First-principles data

Ni3IrB2, thin film exposing the (100) face, around 11 Å thick, {111} surface in the parent cubic setting, substitutional Co on the outermost Ir sites / DFT (r2SCAN) / net spin moment 0.15 μ_B/atom
tetragonal NpLi4O5 in I4/m, tetragonal / PBEsol+SOC / net spin moment 0.08 μ_B/atom
rhombohedral ReCsCl6 in R-3, rhombohedral, (11-20) face, film 14.0 angstroms in thickness / HSE12s / net spin moment 0.25 μ_B/atom
Cs2MnCl6 in Fm-3m / hybrid DFT (HSE06) / net spin moment 0.33 μ_B/atom